DFT results

Task: estimate the r2SCAN result for the RhTa$_{2}$Hf$_{2}$(001) surface (No. 139).
Answer: WF 3.96 eV

Q: What does r2SCAN give for the Bi$_{2}$PdCa(101) surface (No. 129)?
A: The WF is 4.19 eV.

Task: estimate the r2SCAN result for the (211) surface of CaMg8 (I4/mmm).
Answer: WF 3.54 eV

Task: estimate the r2SCAN result for the NiCoV$_{6}$(312) surface (No. 200) (spin-restricted).
Answer: WF 4.02 eV

Task: estimate the r2SCAN result for the CrB-type YGe(001) surface.
Answer: WF 3.18 eV

Task: estimate the r2SCAN result for the Cd$_{6}$Pd(110) surface (No. 63).
Answer: WF 3.95 eV

Task: estimate the r2SCAN result for the trigonal SrGe$_{2}$(02$\bar{2}$1) surface.
Answer: WF 3.57 eV

Q: What does r2SCAN give for the SnPd$_{2}$Ba(001) surface (No. 59)?
A: The WF is 1.84 eV.